{"formula": "PdP2O6(010)/InP(100) interface", "xc": "r2SCAN+rVV10", "shortest distance across [Å]": 2.18}